Simulation summary

Formula  Symmetry  System  Method  Remark  Result
NbSn2  Fddd  structure optimized with r2SCAN, axes chosen so that c > b > a  LAK  -  mean Fermi velocity 4.54 ×10⁵ m/s
process Si(OH)(CH3)3 + HF → SiF(CH3)3 + H2O in the aqueous phase  -  1 mol dm⁻³ in pure water, undissociated forms, no explicit solvent  DLPNO-CCSD(T)/CBS//B3LYP-D4 plus ωB97M-V/SMD solvation  checked against only a few measurements; the continuum hydrates HF too weakly  Gibbs energy of reaction at 25 °C -43.5 kJ/mol
4-cation-layer free-standing (001) slab of C2/m θ-Al2O3  -  indexed with a = 11.8 Å, b = 2.9 Å, c = 5.6 Å, no adsorbates  one-shot HSE06 on r²SCAN+rVV10 orbitals and geometries  this method missed its lab check; it may have no barrier to the lower form; only metastable; the k-mesh can miss a band edge  ionisation energy (from the bulk band edge, mean of both faces) 8.53 eV
the gas-phase silylation Rh(CH2CHCH2)3 + SiH4 → Rh(CH2CHCH2)2(SiH3) + CH3CHCH2  -  -  r²SCAN-D4//ωB97X-D3(BJ)  not checked against measurements  reaction enthalpy at 298 K -41.7 kJ/mol
the gas-phase ligand exchange WF6 + Al(N(CH3)2)3 → W(N(CH3)2)F5 + Al(N(CH3)2)2F  -  -  transition-state theory with Eckart tunneling on PW6B95-D3(BJ)//ωB97X-D3(BJ)  not checked against measurements; overstated, as the saddle lies below the reactants  log10 of the rate constant in cm³ molecule⁻¹ s⁻¹ (100 °C, high-pressure limit) -13.5; log10 of the rate constant in cm³ molecule⁻¹ s⁻¹ (200 °C, high-pressure limit) -13.8; log10 of the rate constant in cm³ molecule⁻¹ s⁻¹ (300 °C, high-pressure limit) -14.0; log10 of the rate constant in cm³ molecule⁻¹ s⁻¹ (400 °C, high-pressure limit) -14.1
EtCp* + O* → cyclo[C(CHCH3)CHCHCHCH]* + OH* on Ir(211)  -  -  rev-vdW-DF2  this method missed its lab check  activation barrier from the separately adsorbed reactants 1.64 eV
bare, unpassivated (001) surface of the C54 polymorph of TiSi2  -  surface Ti atom (bonded to 8 Si, and to Cl and Si of the adsorbate; 0.1 Å above the adsorbate-free surface's top heavy atom; one of 2 alike) beside reacted Si2Cl6 (split into Cl2Si2 (on Si and Ti), 3 × Cl (on Ti) and Cl (on Si and Ti)), 0.64 nm⁻² coverage  RPBE ΔSCF on r²SCAN+rVV10 geometries  its lab check passed, but had no case like this; the thin slab distorts; the surface is metastable, as it has a lower form; its calibration, in a metal, may not carry over; other products may be lower  core-level Ti 2p3/2 binding energy (from the Fermi level, calibrated to one measured line) 454.14 eV
AlHCl2 adsorbed on Co(0001)  -  -  optB88-vdW//rev-vdW-DF2  the same calculation in rev-vdW-DF2 missed its lab check on binding energies; a bond is so stretched that an adsorbate may be little more than its pieces; some starts fell apart, so it may be short-lived  harmonic free energy of adsorption at 10 Pa (200 °C) -0.50 eV; harmonic free energy of adsorption at 10 Pa (300 °C) -0.26 eV; harmonic free energy of adsorption at 10 Pa (400 °C) -0.01 eV